Computed values

- vacant O site near the boundary between non-crystalline HfO2 and non-crystalline In2O3, 6.5 Å into the amorphous In2O3 from interface 1, at a site bonded to 4 In: HSE06 hybrid DFT (remark: one site in one model; shallow levels aren't counted; a lower structure may be missing) charge state stable throughout the band gap of amorphous In2O3 2 e